formula & system & functional & remark & result \\
\hline
Al(EtCp)I2 adsorbed on Al/Co-terminated CoAl(110) & - & r²SCAN+rVV10//rev-vdW-DF2 & the same calculation in rev-vdW-DF2 missed its lab check; a bond is so stretched that an adsorbate may be little more than its pieces; some starts fell apart, so it may be short-lived; the slab's lower magnetic state isn't used & adsorption energy (negative values indicate binding) -4.62 eV; formation energy taking Al(s), CH$_4$(g), HI(g) and H$_2$(g) as the reference states 1.05 eV \\
isobutane adsorbed on α-cristobalite SiO2(101) with 4.9 single silanols per nm² & molecular adsorption, coverage 0.61 nm⁻² & RPBE-D3//r²SCAN+rVV10 & the same calculation in r2SCAN+rVV10 missed its lab check & E$_{ads}$ (negative for stable adsorption) -0.35 eV \\
bis(1-dimethylamino-2-propoxo)copper adsorbed on bare Cu(111) & molecular adsorption, coverage 0.67 nm⁻² & vdW-DF2 & the same calculation in r2SCAN+rVV10 missed its lab check; partly dissociated, with a bond stretched by over 18% & E$_{ads}$ (negative for stable adsorption) -1.83 eV \\
Mo(N(CH3)2)4 adsorbed on Mo(110) precovered with 9.1 NH per nm² & in-plane cell area 1.75 nm² & rev-vdW-DF2 & this method missed its lab check on clean surfaces; the layer rearranges into a higher form than its reference, and a lower one may exist & adsorption energy (negative values indicate binding) -1.26 eV \\
atomic N adsorbed on hydroxylated monoclinic HfO2(001), with 7.6 bridging OH per nm² & coverage 0.95 per nm² & HSE06-D3//r²SCAN+rVV10 & not checked against measurements; a bond of the surface opens & E$_{ads}$ (negative for stable adsorption) -1.65 eV; adsorption energy referenced to half a gas-phase N$_2$ molecule 3.25 eV \\
HfCp2Cl2 adsorbed on hydroxylated monoclinic ZrO2(-111), with 4.5 bridging OH per nm² & molecular adsorption, coverage 0.75 nm⁻² & ωB97M-V//r²SCAN+rVV10 & not checked against measurements; partly dissociated, with a bond stretched by over 18%; at best metastable, as a reacted form is lower in r2SCAN+rVV10; a bond of the surface opens & E$_{ads}$ (negative for stable adsorption) -1.72 eV \\
CO surface species on a TaSi$_2$(10$\bar{1}$2) slab with silicon termination & - & rev-vdW-DF2 & this method missed its lab check & adsorption energy (negative values indicate binding) -1.42 eV; ΔE$_{form}$ with CH$_4$, H$_2$O and H$_2$ gases as the energy reference 1.33 eV \\
CH$_3$I adsorbed on CsCl-type RuSi(110) with Ru/Si termination & - & RPBE//rev-vdW-DF2 & the same calculation in rev-vdW-DF2 missed its lab check & adsorption energy (negative values indicate binding) -0.15 eV; ΔE$_{form}$ with CH$_4$, HI and H$_2$ gases as the energy reference 0.59 eV \\
Si2Cl6 adsorbed on TiN(111), with a full layer of O in the places of the next N & coverage 1.08 per nm², intact & rev-vdW-DF2 & not checked against measurements; an idealized termination & E$_{ads}$ (negative for stable adsorption) -0.47 eV \\
CoCp(CO)2 adsorbed on Co/Si-terminated CoSi2(110) & - & RPBE//rev-vdW-DF2 & the same calculation in rev-vdW-DF2 missed its lab check & adsorption energy (negative values indicate binding) -0.28 eV; formation energy taking Co(s), CH$_4$(g), H$_2$O(g) and H$_2$(g) as the reference states 10.17 eV \\
C$_2$H$_4$ adsorbed on the clean Pt(111) surface & molecular adsorption, coverage 0.94 nm⁻² & vdW-DF2 & the same calculation in r2SCAN+rVV10 missed its lab check & E$_{ads}$ (negative for stable adsorption) -0.82 eV \\
NiCp2 adsorbed on Ni-terminated δ-Ni2Si(100) (axes b < a < c) precovered with 6.4 CH3 per nm² & 1.57 nm² cell & RPBE//rev-vdW-DF2 & the same calculation in rev-vdW-DF2 missed its lab check on clean surfaces & adsorption energy (negative values indicate binding) 0.56 eV; weakening of adsorption relative to the clean surface (positive if weaker) 0.99 eV \\
B$_2$H$_6$ adsorbed on W(110)-(2×1)-O with 0.5 ML O in threefold hollows & molecular adsorption, coverage 0.88 nm⁻² & vdW-DF2 & not checked against measurements; at best metastable, as a reacted form is lower in r2SCAN+rVV10 & E$_{ads}$ (negative for stable adsorption) -0.29 eV \\
Al(CH3)I2 adsorbed on Al/Sc-terminated Al3Sc(111) & - & rev-vdW-DF2 & this method missed its lab check & adsorption energy (negative values indicate binding) -2.22 eV; formation energy taking Al(s), CH$_4$(g), HI(g) and H$_2$(g) as the reference states -3.52 eV \\
WCl$_6$ adsorbed on the clean Ir(111) surface & molecular adsorption, coverage 0.98 nm⁻² & r²SCAN+rVV10 in VASP & this method missed its lab check; at best metastable, as a reacted form is lower in r2SCAN+rVV10 & E$_{ads}$ (negative for stable adsorption) -3.11 eV \\
atomic Cl adsorbed on fluorinated MgO(111), with 13.1 bridging F per nm² & θ = 1.09 nm⁻² & RPBE-D3//r²SCAN+rVV10 & not checked against measurements & E$_{ads}$ (negative for stable adsorption) -0.16 eV; adsorption energy referenced to half a gas-phase Cl$_2$ molecule 1.13 eV \\
PF3 adsorbed on Ru(0001) & - & r²SCAN+rVV10//rev-vdW-DF2 & the same calculation in rev-vdW-DF2 missed its lab check & adsorption energy (negative values indicate binding) -2.24 eV; ΔE$_{form}$ with HF, PH$_3$ and H$_2$ gases as the energy reference -3.64 eV \\
SiH2(NHtBu)2 adsorbed on bare NiSi(010), in the setting Pnma, whose b is the shortest axis & molecular adsorption, coverage 0.44 nm⁻² & rev-vdW-DF2 & not checked against measurements; the thin slab distorts; the surface is metastable, as it has a lower form & E$_{ads}$ (negative for stable adsorption) -2.09 eV \\
Hf(OtBu)4 adsorbed on β-Si3N4(0001) with 6.0 F and 6.0 NH per nm² & molecular adsorption, coverage 0.67 nm⁻² & rev-vdW-DF2//r²SCAN+rVV10 & not checked against measurements & E$_{ads}$ (negative for stable adsorption) -0.66 eV \\
H$_2$S on hydroxyl-covered α-Al$_2$O$_3$ (0001) with μ1-OH and bridging OH densities of 5.1 and 5.1 nm⁻², respectively & molecular adsorption, coverage 0.73 nm⁻² & rev-vdW-DF2//r²SCAN+rVV10 & not checked against measurements & E$_{ads}$ (negative for stable adsorption) -0.43 eV \\
CH$_3$Cl/Rh(111) & - & optB88-vdW//rev-vdW-DF2 & the same calculation in rev-vdW-DF2 missed its lab check & adsorption energy (negative values indicate binding) -0.63 eV; ΔE$_{form}$ with CH$_4$, HCl and H$_2$ gases as the energy reference 0.19 eV \\
SiMe3(NMe2) adsorbed on Si(100)-(2×1), with one OH and one H on each dimer, and every OH on the same side of the row & molecular adsorption, coverage 0.85 nm⁻² & ωB97M-V//r²SCAN+rVV10 & not checked against measurements & E$_{ads}$ (negative for stable adsorption) -0.79 eV \\
surface-bound Al(C$_2$H$_5$)$_3$ on aluminum-terminated θ-CuAl$_2$(001) & - & r²SCAN+rVV10//rev-vdW-DF2 & the same calculation in rev-vdW-DF2 missed its lab check & adsorption energy (negative values indicate binding) -1.34 eV; formation energy with Al(s), CH$_4$(g) and H$_2$(g) as reference states 3.54 eV \\
SiCl2 adsorbed on Si-terminated tetragonal MoSi2(112) precovered with 3.2 CH per nm² & in-plane cell area 1.24 nm² & RPBE//rev-vdW-DF2 & the same calculation in rev-vdW-DF2 missed its lab check on clean surfaces; the surface itself rearranges & adsorption energy (negative values indicate binding) -1.78 eV; weakening of adsorption relative to the clean surface (positive if weaker) -0.37 eV \\
Al(CH$_3$CH(CH$_2$)CH$_3$)2Cl adsorbed on the Al-terminated RuAl(100) surface & - & optB88-vdW//rev-vdW-DF2 & the same calculation in rev-vdW-DF2 missed its lab check & adsorption energy (negative values indicate binding) -2.12 eV; formation energy taking Al(s), CH$_4$(g), HCl(g) and H$_2$(g) as the reference states 1.65 eV \\
HF on an AlN(10$\bar{1}$0) slab terminated by one OH per top Al atom and one H per top N atom & molecular adsorption, coverage 1.08 nm⁻² & r²SCAN+rVV10 & not checked against measurements; the surface is metastable, as it has a lower form & E$_{ads}$ (negative for stable adsorption) -0.80 eV \\
OH adsorbed on hydroxylated hexagonal La2O3(0001), with 10.0 OH per nm² & molecular adsorption, coverage 0.83 nm⁻² & ωB97M-V//r²SCAN+rVV10 & not checked against measurements; one of several forms of this termination; the surface is metastable, as it has a lower form & E$_{ads}$ (negative for stable adsorption) -1.66 eV \\
SiH3N(CH3)2 adsorbed on Si-terminated IrSi(011) (axes b < a < c) precovered with 3.8 PF3 per nm² & in-plane cell area 1.57 nm² & optB88-vdW//rev-vdW-DF2 & the same calculation in rev-vdW-DF2 missed its lab check on clean surfaces & adsorption energy (negative values indicate binding) -0.87 eV \\
MeCHO adsorbed on bare Cu2O(111) & molecular adsorption, coverage 0.81 nm⁻² & HSE06-D3//r²SCAN+rVV10 & distant slab atoms move, so it may depend on the cell's size; the surface is metastable, as it has a lower form & E$_{ads}$ (negative for stable adsorption) -1.19 eV \\
SiMe4 adsorbed on Ge(100)-(2×1), with one H on each dimer atom & molecular adsorption, coverage 0.78 nm⁻² & ωB97M-V//r²SCAN+rVV10 & not checked against measurements & E$_{ads}$ (negative for stable adsorption) -0.37 eV \\
pyridine adsorbed on chlorinated rutile TiO2(110), with 2.6 terminal Cl and 2.6 bridging Cl per nm² & coverage 0.87 per nm², intact & ωB97M-V//r²SCAN+rVV10 & not checked against measurements; depends on the slab's thickness & E$_{ads}$ (negative for stable adsorption) -1.67 eV \\
MoF$_6$ adsorbed on the clean Co(0001) surface & molecular adsorption, coverage 1.19 nm⁻² & rev-vdW-DF2 & the same calculation in r2SCAN+rVV10 missed its lab check; at best metastable, as a reacted form is lower in r2SCAN+rVV10 & E$_{ads}$ (negative for stable adsorption) -1.23 eV \\